Within r2SCANh, the (11-20) surface of ZnGeN2 (R3m) (9.7 Å film) is found to have an ionization potential of 5.86 eV.
Al2PAs(11-20) (P3m1, trigonal) (3.9-Å-thick slab) was studied in DFT-PBE, where its ionization potential equals 5.89 eV.
Within PBEsol+D3, Al2InSb3(11-20) (P3m1, trigonal) (4.5-Å-thick slab) is found to have an ionization potential of 4.96 eV.
Within PBEsol+D3, a 2D sheet of SnSSe (P6_3mc, hexagonal) (4 ML) (remark: doubtful) is found to have an ionization potential of 6.28 eV.
Within WC, the (100) surface of InGaS2 (Pmn21) (7.5 Å film) is found to have an ionization potential of 5.83 eV.
Mg3SSe2(11-20) (P3m1, trigonal) (8.3-Å-thick slab) was studied in DFT-r2SCAN, where its ionization potential equals 6.50 eV.
Within DFT-PBEsol, a thin (10-10)-oriented layer of SnKAs (approx. thickness 7 Å, P instead of the outermost As) is found to have an ionization potential of 3.11 eV.
Within HSE06@PBE, the (001) surface of rock-salt PbSe (Fm-3m) (9.3 Å film) is found to have an ionization potential of 4.82 eV.
Within HSE06@PBE, a 2D sheet of BiSbTe3 (R3m, rhombohedral) (1-layer) (remark: doubtful) is found to have an ionization potential of 5.29 eV.
A 2D sheet of Sn2TiS4Se2 (C2/m, monoclinic) (2 ML) was studied in PBE+D3(BJ), where its ionization potential equals 5.79 eV.
Within DFT-PBEsol, the (001) surface of SrZnO2 (Pnma) (5.6 Å film) is found to have an ionization potential of 5.50 eV.
Al2GaPAs2(11-20) (P3m1, trigonal) (4.0-Å-thick slab) was studied in DFT (LDA), where its ionization potential equals 5.70 eV.
Al2GeSiO7(010) (Cm, monoclinic) (3.9-Å-thick slab) was studied in DFT (LDA), where its ionization potential equals 5.85 eV.
Within PBE+D3(BJ), a 2D sheet of rhombohedral bismuth triselenide (2 ML) is found to have an ionization potential of 5.60 eV.
brookite titania(010) (4.6-Å-thick slab) was studied in DFT-PBEsol, where its ionization potential equals 8.10 eV. In the lab, TiO2 (phase not stated) shows an ionisation energy of 7.3 eV.
Within RPBE, the (11-20) surface of Al2NP (R3m) (5.2 Å film) is found to have an ionization potential of 5.04 eV.
Within LAK, a 2D sheet of GeBiSbTe4 (R3m, rhombohedral) (2 ML) (remark: doubtful) is found to have an ionization potential of 5.11 eV.
hafnium zirconate(110) (I4_1/a, tetragonal) (5.4-Å-thick slab) was studied in DFT-PBE, where its ionization potential equals 5.47 eV.
Within DFT-HSE06, the (110) surface of CsCl-type CsI (Pm-3m) (16.5 Å film) is found to have an ionization potential of 5.64 eV. As measured, CsI (Pm-3m) has an ionisation energy of 6.4 eV (photoemission threshold).
corundum-type indium sesquioxide(0001) (R-3c, rhombohedral) (9.8-Å-thick slab) was studied in DFT-r2SCAN, where its ionization potential equals 6.70 eV. In the lab, In2O3 (Ia-3) shows an ionisation energy of 8.15 eV.
Within HSE06@PBE, a (110)-oriented surface of cubic diamond (carbon) (5.0 Å thick hydrogen-passivated film) is found to have an ionization potential of 4.10 eV.
Within DFT-PBE, indium(III) nitride(110) (F-43m, cubic) (10.7-Å-thick slab) is found to have an ionization potential of 5.20 eV.
Within DFT-r2SCAN, the (110) surface of AlN (F-43m) (6.2 Å film) is found to have an ionization potential of 5.91 eV. In experiments on AlN (P63mc), the ionisation energy is 9.5 eV (air-exposed epitaxial film, unchanged after sputter and anneal, synchrotron ARUPS).
Within DFT (LDA), tripotassium phosphide(0001) (P6_3/mmc, hexagonal) (14.6-Å-thick slab) is found to have an ionization potential of 2.29 eV.